According to DD-RSH-CAM, a Zr-for-B substitution (Zr_B) in cubic boron arsenide (space group F-43m, no. 216) has a nearest-neighbor Zr-As distance (charge state +1) of 2.40 angstrom, a Zr dopant offset from the lattice site at q = +1 of 1.04 angstrom, a nearest-neighbor Zr-As distance (charge state 0) of 2.40 angstrom and a Zr dopant offset from the lattice site at q = 0 of 1.27 angstrom.